Simulation summary

Sc2Ni2Zn in Immm | SOGGA | atomic volume 15.3 Å³ per atom
Ba₂GeTe₃ in P3̄m1, on the lattice of Ba2SnTe3 | r²SCAN0 | calculated min. direct gap 2.588 eV